{"formula": "chalcopyrite MgSnAs2", "sg": "I-42d", "xc": "r2SCAN", "average sound velocity vm [km s⁻¹]": 2.64, "max. P-wave velocity VP over all directions [km s⁻¹]": 4.74, "min. single-crystal sound speed (all directions) [km s⁻¹]": 1.87, "polycrystalline specific acoustic impedance ρv_L [MRayl]": 19.5, "Cahill minimum thermal conductivity κ_min at 300 K [W m⁻¹ K⁻¹]": 0.53}
{"formula": "chalcopyrite BCuS₂", "xc": "r2SCAN", "average sound velocity vm [km s⁻¹]": 4.54, "max. P-wave velocity VP over all directions [km s⁻¹]": 7.73, "min. single-crystal sound speed (all directions) [km s⁻¹]": 3.33, "polycrystalline specific acoustic impedance ρv_L [MRayl]": 29.7, "Cahill minimum thermal conductivity κ_min at 300 K [W m⁻¹ K⁻¹]": 1.20}
{"formula": "AgAsMoO₆", "sg": "P2₁2₁2₁, orthorhombic", "xc": "r2SCAN", "average sound velocity vm [km s⁻¹]": 2.25, "max. P-wave velocity VP over all directions [km s⁻¹]": 6.20, "min. single-crystal sound speed (all directions) [km s⁻¹]": 1.40, "polycrystalline specific acoustic impedance ρv_L [MRayl]": 19.0, "Cahill minimum thermal conductivity κ_min at 300 K [W m⁻¹ K⁻¹]": 0.75}
{"formula": "CuRb₂TaTe₄", "sg": "Fddd, orthorhombic", "xc": "r2SCAN", "average sound velocity vm [km s⁻¹]": 1.13, "max. P-wave velocity VP over all directions [km s⁻¹]": 3.05, "min. single-crystal sound speed (all directions) [km s⁻¹]": 0.65, "polycrystalline specific acoustic impedance ρv_L [MRayl]": 10.8, "Cahill minimum thermal conductivity κ_min at 300 K [W m⁻¹ K⁻¹]": 0.21}
{"formula": "Bi₂ClLaO₄", "sg": "P4/mmm, tetragonal", "xc": "r2SCAN+rVV10", "average sound velocity vm [km s⁻¹]": 2.26, "max. P-wave velocity VP over all directions [km s⁻¹]": 5.07, "min. single-crystal sound speed (all directions) [km s⁻¹]": 1.53, "polycrystalline specific acoustic impedance ρv_L [MRayl]": 30.9, "Cahill minimum thermal conductivity κ_min at 300 K [W m⁻¹ K⁻¹]": 0.64}
{"formula": "Au₂Gd₄O₉", "sg": "Pbcn, orthorhombic", "xc": "r2SCAN+U", "average sound velocity vm [km s⁻¹]": 2.80, "max. P-wave velocity VP over all directions [km s⁻¹]": 5.11, "min. single-crystal sound speed (all directions) [km s⁻¹]": 2.32, "polycrystalline specific acoustic impedance ρv_L [MRayl]": 44.6, "Cahill minimum thermal conductivity κ_min at 300 K [W m⁻¹ K⁻¹]": 0.86}
{"formula": "CrO₇P₂", "sg": "P2₁/c, monoclinic", "xc": "r2SCAN+U", "average sound velocity vm [km s⁻¹]": 4.17, "max. P-wave velocity VP over all directions [km s⁻¹]": 8.01, "min. single-crystal sound speed (all directions) [km s⁻¹]": 2.50, "polycrystalline specific acoustic impedance ρv_L [MRayl]": 21.1, "Cahill minimum thermal conductivity κ_min at 300 K [W m⁻¹ K⁻¹]": 1.24}
{"formula": "Al₂MgN₄Si", "sg": "Pmn2₁, orthorhombic", "xc": "r2SCAN", "average sound velocity vm [km s⁻¹]": 6.86, "max. P-wave velocity VP over all directions [km s⁻¹]": 11.05, "min. single-crystal sound speed (all directions) [km s⁻¹]": 5.78, "polycrystalline specific acoustic impedance ρv_L [MRayl]": 34.1, "Cahill minimum thermal conductivity κ_min at 300 K [W m⁻¹ K⁻¹]": 1.64}
{"formula": "BeCaO₂", "sg": "P3₁21, trigonal", "xc": "r2SCAN", "average sound velocity vm [km s⁻¹]": 5.75, "max. P-wave velocity VP over all directions [km s⁻¹]": 9.24, "min. single-crystal sound speed (all directions) [km s⁻¹]": 4.84, "polycrystalline specific acoustic impedance ρv_L [MRayl]": 28.8, "Cahill minimum thermal conductivity κ_min at 300 K [W m⁻¹ K⁻¹]": 1.56}
{"formula": "Mo₃NaSe₃", "sg": "P6₃/m, hexagonal", "xc": "r2SCAN+rVV10", "average sound velocity vm [km s⁻¹]": 1.92, "max. P-wave velocity VP over all directions [km s⁻¹]": 6.69, "min. single-crystal sound speed (all directions) [km s⁻¹]": 1.39, "polycrystalline specific acoustic impedance ρv_L [MRayl]": 22.4, "Cahill minimum thermal conductivity κ_min at 300 K [W m⁻¹ K⁻¹]": 0.53}
{"formula": "ordered Ga₀.₅Al₀.₅N", "sg": "P3m1, trigonal", "xc": "r2SCAN", "average sound velocity vm [km s⁻¹]": 5.63, "max. P-wave velocity VP over all directions [km s⁻¹]": 9.22, "min. single-crystal sound speed (all directions) [km s⁻¹]": 4.73, "polycrystalline specific acoustic impedance ρv_L [MRayl]": 41.8, "Cahill minimum thermal conductivity κ_min at 300 K [W m⁻¹ K⁻¹]": 1.52}
{"formula": "GaGe₂Na₅", "sg": "P2₁/m, monoclinic", "xc": "r2SCAN", "average sound velocity vm [km s⁻¹]": 2.37, "max. P-wave velocity VP over all directions [km s⁻¹]": 4.95, "min. single-crystal sound speed (all directions) [km s⁻¹]": 1.52, "polycrystalline specific acoustic impedance ρv_L [MRayl]": 10.0, "Cahill minimum thermal conductivity κ_min at 300 K [W m⁻¹ K⁻¹]": 0.49}